Calculated properties

Within PBEsol, a germanium dopant on an antimony site (GeSb) (site 3 of 3) in a sheet of ScSb₃Se₄Te₂ (substitution level 1/6) (remark: doubtful) is found to have a workfunction of 5.7 eV.
The (100) surface of tetragonal SrMgIn₃ (I4̄m2, tetragonal) (9.3 Å thin film) was studied in HSE06, where its workfunction equals 3.6 eV.
Within r²SCAN, the (100) surface of IrCu (C2/m) (10.7 Å film) is found to have a workfunction of 5.2 eV.
Within r2SCAN+rVV10, the (100) surface of CoNi2Si6 (C2/m) (7.6 Å film) is found to have a workfunction of 5.0 eV.
Within r2SCAN+rVV10, the (110) surface of cubic MgRuNiAl (F4̄3m, cubic) (16.8 Å thin film) is found to have a workfunction of 4.5 eV.
A (100)-cut slab of Co₂PtNi₃Al₆ (~12 Å slab cut parallel to {102} of the tetragonal parent structure, with Cu occupying the outermost Co sites) was studied in PBEsol, where its workfunction equals 4.7 eV.
Within r²SCAN, the (010) surface of orthorhombic Hf₂N (dihafnium nitride) (Pnnm, orthorhombic) (8.2 Å thin film) is found to have a workfunction of 3.6 eV.
Within r2SCAN+SOC, the neutral selenium vacancy (VSe) (site 3 of 7) in a sheet of Hf₂Ti₂Se₇Te (36-site supercell) is found to have a workfunction of 5.0 eV.
Within HISS, a (100)-cut slab of Cu₅Zn₂Al (~7 Å slab cut parallel to {110} of the tetragonal parent structure, with In occupying the outermost Al sites) is found to have a workfunction of 4.4 eV.
Within PBEsol, the (100) surface of orthorhombic HfCrSi (Pnma, orthorhombic) (13.3 Å thin film) is found to have a workfunction of 3.3 eV.
Within mBEEF, the (110) surface of tetragonal Ti₄RuAg (P4/mmm, tetragonal) (8.5 Å thin film) is found to have a workfunction of 4.1 eV.
Within r²SCAN, the (101̄0) surface of hexagonal Sc₂InN (P6₃/mmc, hexagonal) (14.0 Å thin film) is found to have a workfunction of 3.4 eV.
Within r2SCAN+rVV10, the (101̄0) surface of hexagonal Mg₂NiSi (P6₃/mmc, hexagonal) (7.1 Å thin film) is found to have a workfunction of 3.6 eV.
The (100) surface of BaIr2BAs (I4mm) (6.0 Å film) was studied in r²SCAN, where its workfunction equals 4.0 eV.
Within r²SCAN, the (0001) surface of VAu3 (P63/mmc) (9.2 Å film) (remark: not the ground state) is found to have a workfunction of 4.7 eV.
Within vdW-DF3-opt1, a (001)-cut slab of MgV₅Ru₆ (t_film ≈ 13 Å, surface ∥ parent {110}_cubic) is found to have a workfunction of 5.0 eV.
The (110) surface of tetragonal MnFe₂CoNi₂ (P4/mmm, tetragonal) (5.2 Å thin film) was studied in LDA, where its workfunction equals 4.7 eV.
The (101) surface of tetragonal Fe₄CoGa (P4/mmm, tetragonal) (10.8 Å thin film) was studied in HSE06, where its workfunction equals 3.9 eV.
Within PBEsol, the (100) surface of Pt8Ag (I4/mmm) (5.0 Å film) is found to have a workfunction of 5.7 eV.
Within r²SCAN, the (111) surface of CuSn2 (Fm-3m) (14.8 Å film) is found to have a workfunction of 4.3 eV.
Within PBEsol, the (100) surface of monoclinic Sc₅GeSe₅ (C2/m, monoclinic) (11.4 Å thin film) is found to have a workfunction of 3.9 eV.
The (110) surface of tetragonal TiNb₂Mo₃ (P4/mmm, tetragonal) (4.5 Å thin film) was studied in r²SCAN, where its workfunction equals 4.5 eV.
Within PBEsol, the (100) surface of tetragonal Hf₄Ru₃Ir (I4/mmm, tetragonal) (4.6 Å thin film) is found to have a workfunction of 4.1 eV.
Within r2SCAN-L, an atomically thin sheet of monoclinic WSnS₂Se₂ (Cm, monoclinic) (3-layer-thick film) (remark: doubtful) is found to have a workfunction of 5.8 eV.